{"compound": "reaction Ru(CH3C(O)CHC(CH2)O)(acac)2* → Ru(acac)2* + CH3C(O)CHC(CH2)O* on Ru(0001) precovered with 15.7 Si per nm²", "system": "1.59 nm² cell, acac: acetylacetonate", "method": "RPBE//rev-vdW-DF2", "remark": "the search may have missed a lower arrangement of the layer", "activation barrier from the adsorbed reactant [eV]": 0.31, "reverse activation barrier from the separately adsorbed products [eV]": 3.45}
{"compound": "Mo(321): SiHSiH* → 2 SiH*", "method": "optB88-vdW//rev-vdW-DF2", "remark": "the same calculation in rev-vdW-DF2 missed its lab check", "activation barrier from the adsorbed reactant [eV]": 0.37}